F6 In2 Mg1 Zn1 (No. 225); vdW-DF2; calculated E_g 2.99 eV
Ge3 Se2 Sn1 Te2 (No. 160); rVV10; hole effective mass m_h* harmonically averaged over directions 0.272 m_e
Ba1 Ni1 O4 Sr2 (No. 15); HSE; atomic volume 16.5 Å^3/atom
Sc4SbGaN2 (P-6m2); MS-PBEl; DOS within ~0.2 eV of E_F 0.452 states/eV per atom